Calculated properties

Within HSE06, cadmium orthoborate [Pnnm] (carriers: electrons) is found to have an electron mass in HSE06, in the lightest direction of 0.37 mₑ, an electron mass in HSE06, in the heaviest direction of 0.42 mₑ, an assured density-of-states mass of the electrons in HSE06 of 0.39 mₑ, a complexity factor of the electrons in HSE06 of 1, an assured complexity factor of the electrons in HSE06 of 1 and a least vertical distance from the electrons' band to the next, near its edge, in HSE06 of 1.88 eV. In3Cd3As2PSe3 [Cm] (carriers: electrons) was studied in HSE06, where its electron mass in HSE06, in the lightest direction equals 0.07 mₑ, its electron mass in HSE06, in the heaviest direction equals 0.08 mₑ, its assured density-of-states mass of the electrons in HSE06 equals 0.07 mₑ, its complexity factor of the electrons in HSE06 equals 0.9, its assured complexity factor of the electrons in HSE06 equals 0.9 and its least vertical distance from the electrons' band to the next, near its edge, in HSE06 equals 1.42 eV. PtTiS4 [P-3m1] (carriers: electrons) was studied in HSE06, where its electron mass in HSE06, in the lightest direction equals 0.57 mₑ, its electron mass in HSE06, in the heaviest direction equals 12.48 mₑ, its assured density-of-states mass of the electrons in HSE06 equals 3.36 mₑ, its complexity factor of the electrons in HSE06 equals 8, its assured complexity factor of the electrons in HSE06 equals 8 and its least vertical distance from the electrons' band to the next, near its edge, in HSE06 equals 1.33 eV. Ga2ZnMg2BaGe2O10F2 [C2] (carriers: electrons) was studied in HSE06, where its electron mass in HSE06, in the lightest direction equals 0.40 mₑ, its electron mass in HSE06, in the heaviest direction equals 0.43 mₑ, its assured density-of-states mass of the electrons in HSE06 equals 0.41 mₑ, its complexity factor of the electrons in HSE06 equals 1, its assured complexity factor of the electrons in HSE06 equals 1 and its least vertical distance from the electrons' band to the next, near its edge, in HSE06 equals 1.46 eV. Within HSE06, Ga2Mg3BaGe2O10ClF [P21] (carriers: electrons) is found to have an electron mass in HSE06, in the lightest direction of 0.39 mₑ, an electron mass in HSE06, in the heaviest direction of 0.42 mₑ, an assured density-of-states mass of the electrons in HSE06 of 0.40 mₑ, a complexity factor of the electrons in HSE06 of 1, an assured complexity factor of the electrons in HSE06 of 1 and a least vertical distance from the electrons' band to the next, near its edge, in HSE06 of 1.36 eV. Within HSE06, InPO4 [Pnma] (carriers: electrons) is found to have an electron mass in HSE06, in the lightest direction of 0.41 mₑ, an electron mass in HSE06, in the heaviest direction of 0.43 mₑ, an assured density-of-states mass of the electrons in HSE06 of 0.42 mₑ, a complexity factor of the electrons in HSE06 of 1, an assured complexity factor of the electrons in HSE06 of 1 and a least vertical distance from the electrons' band to the next, near its edge, in HSE06 of 1.76 eV.